DFT results

Cs6Li5AlAs2Te2Se2 in No. 72, (010) surface | band alignment in G0W0 (on r2SCAN's bands) | ionisation energy by G0W0 2.56 eV | electron affinity by G0W0 at the most stable face -0.40 eV
KNa2BiO4 in No. 13, (010) surface | band alignment in G0W0 (on r2SCAN's bands) | ionisation energy by G0W0 5.62 eV | electron affinity by G0W0 2.42 eV | margin for making hydrogen at pH 7 by G0W0 1.61 eV | margin for making oxygen at pH 7 by G0W0 0.36 eV | limiting margin for splitting neutral water by G0W0 at the most stable face 0.36 eV
Mg3W2Mo2N8H2 in P-3m1, (0001) surface | band alignment in G0W0 (on r2SCAN's bands) | ionisation energy by G0W0 2.06 eV | electron affinity by G0W0 0.85 eV
Tl3CaHgTa3O14 in No. 166, (11-20) surface | band alignment in G0W0 (on r2SCAN's bands) (remark: from the mean of two faces 0.5 eV apart; a learned potential puts a cut that couldn't be used 0.10 J/m² lower) | ionisation energy by G0W0 8.22 eV | electron affinity by G0W0 at the most stable face 6.17 eV
Na6Nb5MoOF35 in P1, (001) surface | band alignment in G0W0 (on r2SCAN's bands) (remark: from the mean of two unlike faces) | ionisation energy by G0W0 12.66 eV | electron affinity by G0W0 at the most stable face 4.82 eV
Cs2GeSi in C2/c, (100) surface | band alignment in G0W0 (on r2SCAN's bands) | ionisation energy by G0W0 2.94 eV | electron affinity by G0W0 at the most stable face 0.39 eV
BaBON in No. 161, (11-20) surface | G0W0@r2SCAN, with the vacuum from r2SCAN (remark: a learned potential puts a cut that couldn't be used 0.08 J/m² lower) | ionisation energy by G0W0 3.43 eV | electron affinity by G0W0 -1.38 eV
lithium phosphate (Li3PO4) in No. 121, (110) surface | G0W0@r2SCAN, with the vacuum from r2SCAN | ionisation energy by G0W0 8.19 eV | electron affinity by G0W0 -1.64 eV